| Formula | Space group | Case | measured | Method | Result |
|---|---|---|---|---|---|
| hexagonal tungsten disilicide | P6$_3$/mmc, no. 194 | - | WSi2 (I4/mmm): bulk modulus 222 GPa | r2SCAN+D4 | compression modulus 187 GPa |
| SrIn2P2 | P63/mmc | - | - | r2SCAN+rVV10 | κ$_{ph}$,a (300 K, r2SCAN BTE) 8.81 W/(m·K); phonon thermal conductivity along b at 300 K from r²SCAN Boltzmann transport calculations 8.81 W/(m·K); lattice thermal conductivity κ$_L$ in the c direction at 300 K from the phonon BTE with the r2SCAN functional 5.77 W/(m·K); cutoff MFP giving half of the total lattice thermal conductivity at 300 K by the BTE with the r2SCAN meta-GGA 69.3 nm; κ$_L$ (avg., isotopically pure, 300 K, r2SCAN-BTE) 7.83 W/(m·K); τ$_{4ph}$⁻¹/τ$_{tot}$⁻¹ for heat-carrying modes (r2SCAN-BTE, T = 300 K) 7.0 % |
| hexagonal Ti$_2$ScB$_6$ | P6/mmm, no. 191 | (10$\bar{1}$2) surface | - | DFT (r2SCAN) | surface energy per unit area 3.41 J/m^2 |
| hexagonal ReWB$_4$ | P$\bar{6}$m2, no. 187 | - | - | Meep, on r2SCAN | dense-line contrast of the mask 96.0 %; two-pitch best-focus delta of the mask 5.5 nm |